DFT results

Crystal, Space group, Case, Method, CQ(⁶⁹Ga) [MHz], Integrated spin magnetization in the atom's Voronoi volume [electrons]
wurtzite gallium mononitride, "P63mc, No. 186", "complex formed by an indium-on-gallium substitution and a cadmium-on-gallium substitution (In_Ga–Cd_Ga), charge +1, spin 1, about C1 symmetry, nucleus: Ga with 4 N at 1.93 to 1.95 Å, 5.19 Å from the atom with the most spin", DD-PBE0 on HSE06 geometries, 11.3, -0.002
beta-gallium sesquioxide, "C2/m, No. 12", "complex formed by a zirconium-on-gallium substitution and a calcium-on-gallium substitution (Zr_Ga–Ca_Ga), charge +1, spin 1/2, on the Ga site with 6 O at a mean 2.00 Å and the Ga site with 6 O at a mean 2.00 Å, about C1 symmetry, nucleus: Ga with 6 O at 1.94 to 2.08 Å, 4.35 Å from the atom with the most spin", DD-PBE0 on HSE06 geometries, 12.0, 0.000